Computed values

1. Bi2CdRa2 (space group C2/c), zinc replacing cadmium (ZnCd), substitution level 1/6: DFT-HSE06 calculated largest Eg near the Fermi energy 0.551 eV, calculated highest occupied to lowest unoccupied eigenvalue gap 0.551 eV
2. Cu4La4O4SSe3 (space group P4mm), neutral oxygen vacancy (VO), 32-atom supercell: DFT-r2SCAN average outward breathing displacement of the defect's nearest neighbours 0.061 Å, maximum displacement of a host atom from its unrelaxed position 0.067 Å